Simulation summary

Q: What does VASP (PBE) give for Ge-doped Si(001) in Br ambient (Δμ_Br = −0.7 eV)?
A: The specific surface energy is 1.02 J/m2, the surface-clearing potential is -0.938 eV, the mean surface stress is -0.115 N/m and the distance in chemical potential to a phase boundary is 0.20 eV.